DFT-LDA gives BaCaZn in I4mm an electronic DOS in a window of about ±0.2 eV centered on the Fermi energy of 0.965 states/eV per atom and a mean carrier speed at the Fermi energy of 3.731 10⁵ m/s. r²SCAN+D3(BJ)+SOC predicts that 1T-vanadium diselenide (biaxially strained by -0.8% in the (0001) plane) has an electronic DOS in a window of about ±0.2 eV centered on the Fermi energy of 0.517 states/eV per atom, a max. atomic spin moment m_s of 1.314 μ_B and a maximum absolute m_orb over all atomic sites of 0.026 μ_B. HSE06 hybrid DFT predicts that AlB2-type niobium diboride in P6/mmm (strained +3.6% in shear between [11-20] and [0001]) has an electronic DOS in a window of about ±0.2 eV centered on the Fermi energy of 0.277 states/eV per atom, a mean carrier speed at the Fermi energy of 9.866 10⁵ m/s, an energy relative to the unstrained structure of 8.613 meV atom⁻¹ and a σ_shear of 8.798 GPa. DFT-LDA gives VCrIr3Ni3 in P-6m2 an electronic DOS in a window of about ±0.2 eV centered on the Fermi energy of 1.019 states/eV per atom, a DOS spin polarization near E_F of 8.74 % and a max. atomic spin moment m_s of 0.698 μ_B. HSE06 hybrid DFT predicts that YbWF₆ in Fm-3m has an electronic DOS in a window of about ±0.2 eV centered on the Fermi energy of 1.754 states/eV per atom. DFT-LDA gives Au₃Ag₂Sn in R32 (lattice parameters set to Au₃In₂Sn values) an electronic DOS in a window of about ±0.2 eV centered on the Fermi energy of 0.368 states/eV per atom. HSE06 hybrid DFT gives NaCl-type gallium(II) telluride an electronic DOS in a window of about ±0.2 eV centered on the Fermi energy of 0.400 states/eV per atom and a mean carrier speed at the Fermi energy of 11.37 10⁵ m/s. revTPSS gives ReB₂ (rhenium diboride) in R-3m an electronic DOS in a window of about ±0.2 eV centered on the Fermi energy of 0.285 states/eV per atom. r2SCAN meta-GGA gives Mg₄Pt₃AuGa₂ in C2 (biaxially strained by +1% in the (001) plane) an electronic DOS in a window of about ±0.2 eV centered on the Fermi energy of 0.298 states/eV per atom, an energy relative to the unstrained structure of 1.836 meV atom⁻¹ and an average of the two in-plane principal stresses (tension taken as positive) of 1.634 GPa. r²SCAN+SOC predicts that SrLa₂Zn₃ in P4/mmm has an electronic DOS in a window of about ±0.2 eV centered on the Fermi energy of 0.758 states/eV per atom. optB86b-vdW predicts that NiCu₂Al in P4/mmm has an electronic DOS in a window of about ±0.2 eV centered on the Fermi energy of 0.463 states/eV per atom and a mean carrier speed at the Fermi energy of 5.693 10⁵ m/s. GGA-PBEsol predicts that Rh5Au in P4/mmm (on the lattice of Pt5Au) has an electronic DOS in a window of about ±0.2 eV centered on the Fermi energy of 1.582 states/eV per atom. HSE06 hybrid DFT gives YAg₂Zn₂ in I4/mmm an electronic DOS in a window of about ±0.2 eV centered on the Fermi energy of 0.448 states/eV per atom. DFT-LDA predicts that MgTiGa₂ in P4/mmm (uniaxial strain ∥ [001]: +1.6%) has an electronic DOS in a window of about ±0.2 eV centered on the Fermi energy of 0.387 states/eV per atom, a mean carrier speed at the Fermi energy of 5.157 10⁵ m/s, an energy relative to the unstrained structure of 2.048 meV atom⁻¹ and a σ_uniaxial (tensile > 0) of 2.538 GPa. r2SCAN meta-GGA predicts that Zr₃MnO in Pm-3m (uniaxial strain ∥ [110]: -1%) has an electronic DOS in a window of about ±0.2 eV centered on the Fermi energy of 0.713 states/eV per atom, a DOS spin polarization near E_F of -31.56 %, a max. atomic spin moment m_s of 4.095 μ_B, an energy relative to the unstrained structure of 0.836 meV atom⁻¹ and a σ_uniaxial (tensile > 0) of -1.477 GPa. optB88-vdW predicts that ScNbMoGa in P4mm (+1% biaxial strain in the (110) plane) has an electronic DOS in a window of about ±0.2 eV centered on the Fermi energy of 0.716 states/eV per atom, a mean carrier speed at the Fermi energy of 3.071 10⁵ m/s, an energy relative to the unstrained structure of 1.917 meV atom⁻¹ and an average of the two in-plane principal stresses (tension taken as positive) of 1.752 GPa.